Computed values

According to r²SCAN+rVV10, RbKCd2P2 (space group P-3m1) (at 300 K) has a size of cubic forces relative to harmonic forces in per cent for classical thermal motion of 22, a percent of heat-carrying phonon scattering due to four-phonon processes of 27 and a percentage of lattice thermal conductivity from wave-like tunnelling of 4.
According to r²SCAN+rVV10, KSnAsS5 (space group #55) has a F_vib including zero-point energy at 50 K of 36 meV per atom, a F_vib including zero-point energy at 100 K of 31 meV per atom, a F_vib including zero-point energy at 200 K of 12 meV per atom, a F_vib including zero-point energy at 298 K of -17 meV per atom, a F_vib including zero-point energy at 600 K of -149 meV per atom and a F_vib including zero-point energy at 1000 K of -383 meV per atom.
According to r²SCAN+rVV10, KNa2Sb (space group #225) has an average vibrational frequency of the potassium atoms of 103 cm-1, an average vibrational frequency of the sodium atoms of 138 cm-1 and an average vibrational frequency of the antimony atoms of 80 cm-1.
According to r2SCAN, Cu2CdSiSeS3 (space group Cm) has a % change in a per 1% change in cell volume of 0.28, a percent change in lattice parameter b per 1% change in volume of 0.29 and an axial strain ε_c (%) at a volume strain of 1% of 0.37.